Computed values

alpha-germanium, substitutional Si impurity paired with a substitutional N impurity (Si_Ge–N_Ge), at the measured lattice, charge 0, spin 1/2, about Cs symmetry, nucleus: Ge with 4 Ge at 2.45 Å, 6.17 Å from the atom with the most spin, mean of 2 alike | DD-PBE0 on HSE06 geometries (remark: the isotropic part lacks core polarization) | isotropic component of the germanium-73 hyperfine tensor: -8.08 MHz | ⁷³Ge anisotropic hf coupling A_aniso (A∥ = A_iso + 2A_aniso): -1.04 MHz